First-principles data

| Compound | Symmetry | System | Functional | Remark | Result |
|---|---|---|---|---|---|
| orthorhombic URuB4 | Cmmm, No. 65 | +2% [001] uniaxial strain | HSEsol | - | density of states within about 0.4 eV of the Fermi level 0.347 states/eV per atom |
| C7H10O5 | P21 | - | rVV10 | doubtful | hole mass (harmonic mean over directions) 7.620 m_e |